{"formula": "Sc2MgAu4In", "sg": "R-3m", "xc": "DFT-r2SCAN", "DOS at EF [per eV per atom]": 0.42}
{"formula": "thallium strontium ruthenium oxide TlSr2RuO6", "sg": "C2/m, no. 12", "xc": "DFT-r2SCAN", "mean Bader basin volume V_Bader of Tl [Å³]": 14.8, "mean Bader basin volume V_Bader of Sr [Å³]": 16.4, "mean Bader basin volume V_Bader of Ru [Å³]": 9.7, "mean Bader basin volume V_Bader of O [Å³]": 13.2}
{"formula": "lanthanum iron tin oxide LaFe2SnO6", "sg": "P1, no. 1", "xc": "r²SCAN+U", "electron DOS mass mde [mₑ]": 0.92, "conduction-band effective DOS at 300 K [per cm³]": 2.2e+19, "gap to the next-higher conduction band in the same spin channel [eV]": 0.41, "spin splitting between the conduction band edges [eV]": 0.71, "mh [mₑ]": 13, "valence band DOS mass [mₑ]": 8.1}
{"formula": "HfNiPtIn intermetallic", "sg": "F-43m, no. 216", "xc": "DFT-r2SCAN", "ħω_p [eV]": 4.91, "rms Fermi velocity ⟨v_F²⟩^(1/2) [×10⁵ m/s]": 5.14, "ρ0λ product [×10⁻¹⁶ Ω m²]": 10.7}
{"formula": "Y3Rh2Cu intermetallic", "sg": "P-3m1, no. 164", "xc": "DFT-r2SCAN", "shear modulus [GPa]": 39.8, "tensile modulus [GPa]": 106, "Poisson ratio": 0.33, "calculated density [g/cm^3]": 7.35, "K [GPa]": 101, "universal anisotropic index": 0.11}
{"formula": "magnesium cobalt boride MgCo3B2", "sg": "P6_422, no. 181", "xc": "DFT-r2SCAN", "DOS at EF [per eV per atom]": 0.34}
{"formula": "barium cobalt oxide BaCo3O6", "sg": "C2/m, no. 12", "xc": "r²SCAN+U", "CBM effective mass [mₑ]": 40.00}
{"formula": "strontium gallium chloride SrGa2Cl8", "sg": "P2/c, no. 13", "xc": "r²SCAN+rVV10", "abs(CQ) for Ga [MHz]": 7.04, "highest zero-field quadrupole resonance frequency of the Ga nuclei [MHz]": 3.64}
{"formula": "potassium magnesium plutonium chloride KMgPuCl6", "sg": "P-31c, no. 163", "xc": "r²SCAN+U", "E_form [eV atom⁻¹]": -2.31}
{"formula": "cesium protactinium molybdenum oxide CsPaMoO6", "sg": "Imma, no. 74", "xc": "DFT-r2SCAN", "distance to the convex hull [meV atom⁻¹]": 78, "cohesive energy of the solid [eV atom⁻¹]": 6.10, "calculated density [g/cm^3]": 5.78, "formation energy with SOC [eV atom⁻¹]": -2.808}
{"formula": "magnesium chromium nitride Mg3CrN3", "sg": "Cmcm, no. 63", "xc": "DFT-HSE06", "maximum absolute local magnetic moment on Cr (atomic-sphere integration) [μ_B]": 0.81}
{"formula": "Sc2Pd5Au5", "sg": "C2/m", "xc": "DFT-r2SCAN", "C46 [GPa]": -2.5}